* dissociation of adsorbed CH₃CH₂CH₂CH₃ into adsorbed CH₃CH₂CH₂CH₂ and H on Ir(111): harmonic transition-state theory on r2SCAN+rVV10//rev-vdW-DF2 (remark: the same calculation in rev-vdW-DF2 missed its lab check on barriers) log10 of the forward rate constant in s⁻¹ at 200 °C 7.6, log10 of the forward rate constant in s⁻¹ at 300 °C 8.4, log10 of the forward rate constant in s⁻¹ at 400 °C 8.9, log10(k_rev/s⁻¹) at 300 °C, per site at unit coverages 6.3, log10 of the fraction of gas-phase collisions with the surface that lead to reaction at 300 °C -1.4
* acid hydrolysis of the Si-O bond in the silicon oxynitride cluster model Si(NHSiH₃)₂(OH)-OSiH₃ by aqueous H₃O⁺, 3 further explicit waters, etchant at 1 mol/L, associative path: r2SCAN-D4/SMD//B3LYP-D4 (remark: this method missed its lab check) Gibbs free energy change for forming the third intermediate (adduct) from the isolated reactants at 25 °C 29.3 kJ/mol, ΔG(TS4) vs. separated reactants (2 H transfers, 25 °C) 49.1 kJ/mol, ΔG for forming the fourth intermediate, an adduct, from the isolated reactants at 25 °C 45.9 kJ/mol, Gibbs free energy at 25 °C of the fifth transition structure (breaking Si–O bond) referenced to the infinitely separated reactants 58.6 kJ/mol, Gibbs free energy change from the separated reactants to the product complex at 25 °C 10.3 kJ/mol
* zinc-blende SiGe (F-43m), W on Si's site, an ordered alloy, net spin 2 μB at charge 0 and 1 μB at charge -1: DD-r2SCAN (remark: the same atoms are lower as another defect; the spin is unsure; such values missed their lab check) vertical absorption energy for exciting an electron from the defect at charge -1 to the conduction band 0.08 eV, vertical optical emission energy, defect to valence band, charge -1 before capture 1.02 eV
* amorphous In-Ga-Zn oxide (In:Ga:Zn = 5:1:3), O atom (bonded to 1 In, 1 Ga and 2 Zn; 2.86 Å from the defect) at an O vacancy (charge 0; the missing O was bonded to 2 In, 1 Ga and 1 Zn; nearest metals Ga at 1.8 Å, In at 2.1 Å, In at 2.1 Å, Zn at 2.5 Å and Ga at 3.5 Å): LAK on r2SCAN geometries (remark: such values missed their lab check; a learned potential made the glass) ¹⁷O NMR quadrupolar coupling parameter C_Q -3.04 MHz
* one K atom on suspended graphene with a H-saturated double vacancy, each of its 4 edge atoms bearing one H: HSE06+rVV10 on r2SCAN+rVV10 geometries (remark: not checked against measurements) barrier to cross the sheet from its landing position 4.81 eV
* Heusler LiIrGa₂, r2SCAN structure: LAK + Boltzmann transport with a constant relaxation time (remark: the same calculation in r2SCAN missed its lab check on Hall coefficients for a constant mean free path) 295 K ordinary Hall coeff. (low field, − for electrons, + for holes) 1.11 ×10⁻¹⁰ m³/C
* bare W(110) surface, reaction TaCl5 → TaCl4* + Cl* at a full inhibitor layer of aniline (bound by aniline → C6H6N* + ½ H2; 2.0 per nm²), less one molecule per cell,, 1.48 nm² cell, gas at 10 Pa: transition-state theory on optB88-vdW//r2SCAN+rVV10 (remark: not checked against measurements; the inhibitors move aside, over an unknown barrier; with estimated vibrations) activation energy for reaction out of the adsorbed state from the Arrhenius equation at 400 °C 0.10 eV, common logarithm of the forward reaction rate coefficient (per second, from the adsorbed state) at 400 °C 12.5, log10 kr (reverse reaction, kr in s⁻¹) at 400 °C 12.7, log10 of the gross forward rate per site in s⁻¹ at 400 °C, not corrected for the reverse reaction 4.0
* AlCl3 adsorbed on fluorinated anatase TiO2(001), with 4.7 terminal F per nm², coverage 0.78 per nm², intact: HSE06-D3//r2SCAN+rVV10 (remark: not checked against measurements; the real surface's reconstruction is left out; counts from the monomer, though the vapour can be largely dimers) adsorption energy (negative if bound) -1.62 eV
* cobalt (0001) with 100% of its fcc hollows filled by adsorbed H, H2 adsorbed, 0.84 nm² cell: RPBE//r2SCAN+rVV10 (remark: not checked against measurements) energy change on adsorption of the intact molecule (negative if bound) 0.02 eV
* aqueous cleavage of the Si-Cl bond of Si(OSiH3)3-Cl (a cluster model of SiO2 with leftover Cl) by water, 3 further explicit waters, in pure water, direct path with no adduct: r2SCAN-D4/SMD//B3LYP-D4 (remark: this method missed its lab check; the change with temperature is unreliable) log10 of the Eyring rate constant per bond (s⁻¹) in pure water at 80 °C 4.4, log10 of the Eyring rate constant per bond (s⁻¹) in pure water at 160 °C 4.4
* single gas-phase pair of neutral In and Ir atoms, lowest electronic state found, head-on collision, by centre-of-mass energy: scalar-relativistic ωB97M-V (remark: not checked against measurements) turning-point distance for a collision energy of 300 eV 0.994 Å, turning-point distance for a collision energy of 1000 eV 0.748 Å, turning-point distance for a collision energy of 3000 eV 0.551 Å
* c-In₂O₃, vacant O lattice site, charge +2, no free-carrier scattering, 1e20 defects/cm³: r2SCAN + T-matrix and Boltzmann transport (remark: this method missed its lab check on dopants that give free carriers; the defect's scattering is probably a little low; the change in the bonds probably reaches beyond the atoms calculated; a lower structure may have been missed; this charge state may not be the stable one) lattice thermal conductivity suppression (1 − κL/κL,0) at room temperature 14 %, defect contribution to the thermal resistivity at room temperature 12 m K/kW
* β-Si₃N₄, substitutional carbon impurity at the silicon site paired with a substitutional oxygen impurity at the nitrogen site, charge +1, on the N site with 3 Si at 1.73 Å, atom: N with 1 C at 1.40 Å and 2 Si at 1.81 to 1.84 Å, 1.4 Å from the defect: PBEsol ΔSCF on r2SCAN geometries (remark: such values missed their lab check) N 1s BE shift referenced to the same crystallographic site in the pristine host 1.70 eV, N 1s core-level binding energy shift relative to the average over N sites in the perfect crystal 1.79 eV
* reconstruction of the clean β-phase Ga₂O₃ (010) face, with 7.3 O removed per nm² and 2 F put in place of each, reaction O(surface) + F2(g) → 2 F(surface) + 1/2 O2(g), 1.37 nm² cell: HSE06//r2SCAN+rVV10 (remark: not checked against measurements; a rebuilt layer, which a real surface needn't reach) mean ΔE_rxn from zero up to this coverage -4.89 eV
* single Ca interstitial in H-free a-SiOC containing 9% C, charge +2, mean over cells: PBEsol on r2SCAN geometries (remark: not checked against measurements; the glass is a bond-switching model) ΔE‡ for 10 Å migration from the lowest-energy site 1.48 eV
* SiMe3Cl adsorbed on fluorinated α-Al2O3(0001), with 15.3 bridging F per nm², coverage 0.73 per nm², intact: r2SCAN+rVV10 min. nonbonded d(Cl···Al), Cl in adsorbate, Al in surface 3.78 Å
* Zr(NEtMe)4 adsorbed on TiN(111), with a full layer of O in the places of the next N, coverage 0.68 per nm², intact: rev-vdW-DF2 (remark: an idealized termination; a bond of the surface opens) shortest N(adsorbate)-Ti(surface) bond length 2.05 Å
* reaction MoH2Cp2* → MoHCp2* + H* on Si-terminated hexagonal MoSi2(10-11): rev-vdW-DF2 (remark: this method puts whole depositions too far uphill; the surface itself rearranges) reaction energy relative to isolated adsorbed species, without coadsorbate interactions -1.12 eV
* an extra Mg atom in amorphous Al2O3, charge +2, mean over cells: DD-PBE0 on r2SCAN geometries (remark: not checked against measurements; a learned potential made the glass; a lower path may be missing) ΔE‡ for 10 Å migration from the lowest-energy site 2.94 eV
* gas-phase dissociation MoCp2F2 → MoCp2F + F: B2GP-PLYP-D3(BJ)//ωB97X-D3(BJ) (remark: not checked against measurements) bond dissociation energy at 0 K 4.03 eV
* ZrN (Fm3̄m), solute Ru atoms, rich limits set by the pure elements or spontaneous vacancies, ignoring other compounds: RPBE on r2SCAN geometries (remark: the same calculation in r2SCAN missed its lab check) Q (V_N mechanism, equilibrium, Zr-rich, from the most stable site) 2.81 eV, equilibrium activation energy for diffusion by the N vacancy mechanism, relative to its most stable site (N-rich limit) 8.24 eV
* SiClI3 adsorbed on Si-terminated Mo3Si(110): RPBE//rev-vdW-DF2 (remark: the same calculation in rev-vdW-DF2 missed its lab check on binding energies; some starts fell apart, so it may be short-lived) G_ads (harmonic), 10 Pa, 200 °C 0.54 eV, G_ads (harmonic), 10 Pa, 300 °C 0.81 eV, G_ads (harmonic), 10 Pa, 400 °C 1.08 eV
* the gas-phase reaction Si(CH3)2(N(CH3)2)2 + Si(OH)2(OSiH3)2 → Si(CH3)2(N(CH3)2)(OSi(OH)(OSiH3)2) + HN(CH3)2, second reactant: a molecular model of a geminal silanol; surface modeled: silica: ωB97M-V//ωB97X-D3(BJ) (remark: not checked against measurements) enthalpy of reaction at 298 K -79.9 kJ/mol, free enthalpy of reaction ΔrG at 100 °C and 1 bar -65.9 kJ/mol, free enthalpy of reaction ΔrG at 200 °C and 1 bar -62.6 kJ/mol, free enthalpy of reaction ΔrG at 300 °C and 1 bar -59.2 kJ/mol, free enthalpy of reaction ΔrG at 400 °C and 1 bar -55.8 kJ/mol
* pristine Cu(111), S atom (in O2S; bonded to 2 O) of reacted SO2Cl2 (split into O2S (on Cu) and 2 × Cl (on Cu)), coverage 1.14 per nm²: PBEsol ΔSCF on r2SCAN+rVV10 geometries (remark: its lab check passed, but had no case like this; other products may be lower) Fermi-referenced S 2p3/2 XPS binding energy calibrated to a single measured peak 163.83 eV
* gas-phase reaction CH3CH2NHCH3 → CH3NHCH2 + CH3: RPBE//PBE0-D3(BJ) reaction enthalpy at 298 K 298.7 kJ/mol
* MoO₂Br₂_ads on molybdenum (111): optB88-vdW//rev-vdW-DF2 (remark: the same calculation in rev-vdW-DF2 missed its lab check on binding energies) G_ads (harmonic), 10 Pa, 200 °C -4.89 eV, G_ads (harmonic), 10 Pa, 300 °C -4.60 eV, G_ads (harmonic), 10 Pa, 400 °C -4.31 eV
* rutile MgF₂, substitutional phosphorus impurity at the fluorine site: HSE (remark: a further charge may be stable) highest stable charge state 4 e, lower end of the stable charge-state range -2 e
* low-density amorphous InGaZnO₄ (5.53 g/cm³), O atom (neighbours Ga at 1.86 Å (which has 4 O), Zn at 1.94 Å (4 O), Zn at 2.06 Å (4 O), Zn at 2.09 Å (5 O); 2.32 Å from the defect) at an O vacancy (charge +2; the missing O was bonded to 1 In and 3 Zn; nearest metals Zn at 2.1 Å, In at 2.2 Å, Zn at 2.7 Å, Zn at 2.8 Å and Ga at 3.3 Å): r2SCAN with a full core hole (remark: such values missed their lab check; a learned potential made the glass) defect-induced shift of the same atom's O K-edge onset 0.35 eV, centre-of-gravity shift of the O K-edge absorption spectrum with respect to the same atom in the defect-free cell -0.09 eV
* one Hf atom on free-standing graphene with a divacancy whose 4 rim atoms are alternately substituted by N and O: RPBE on r2SCAN+rVV10 geometries (remark: not checked against measurements; a trap on the path costs more to leave; leaving the opening costs more) barrier to cross the sheet from its landing position 2.68 eV
* dipolar dissociation (DD) channel e⁻ + TaFCl₂ → Cl⁻ + [TaFCl]⁺ + e⁻ (gas phase): ωB97M-V//ωB97X-D3(BJ) (remark: not checked against measurements; a ground state's spin is unsure; spin-contaminated) thermodynamic energy threshold E_thr at 0 K 9.29 eV
* La₃Pt₃Bi₄ (I4̄3d), r2SCAN structure: LAK + Boltzmann transport with a constant mean free path (remark: not checked against measurements; without dispersion, so weakly bound layers or chains may lie too far apart) Δρ⊥/ρ0 (orbital, averaged over three axes, Bλ = 100 T·nm) 4.5 %, Δρ⊥/ρ0 (orbital, averaged over three axes, Bλ = 1000 T·nm) 95 %, orbital LMR at B × MFP = 100 T nm (mean of three axes) 2.3 %, orbital LMR at B × MFP = 1000 T nm (mean of three axes) 22 %
* bare C54-TiSi2(001), reaction [C6H6N]* + HfCl4 → Cl* + [C6H6N]HfCl3 at a full inhibitor layer of aniline (bound by aniline → C6H6N* + H*; 4.5 per nm²), less one molecule per cell,, 1.57 nm² cell, gas at 10 Pa: transition-state theory on rev-vdW-DF2//r2SCAN+rVV10 (remark: not checked against measurements; from a constrained structure, not a true saddle; the products lie above the transition state; the slab has a lower form; with estimated vibrations) log10 of the net rate per site in s⁻¹ at 150 °C, ignoring competing reactions -1.3, log10 of the net rate per site in s⁻¹ at 250 °C, ignoring competing reactions -1.2, log10 of the net rate per site in s⁻¹ at 350 °C, ignoring competing reactions -1.1